Computed values

formula & system & functional & vertical displacement of SiBr at 77.57 fs [Å] & vertical displacement of SiBr at 90.94 fs [Å] & vertical displacement of SiBr at 102.69 fs [Å] \\
\hline
initially clean asymmetric-dimer Si(100)-p(2×2) with Br added to a coverage of 5.1 × 10¹⁴ atoms/cm² & recoil ejection of SiBr from the surface, single trajectory, recoil energy 17.2 eV, whole SiBr group kicked along the outward surface normal, 3 Si–Si bonds to the surface, group's Si atom 2.10 Å below the topmost atom, 1.18 nm² cell, 0 K & r²SCAN molecular dynamics & 3.56 & 4.08 & 4.53 \\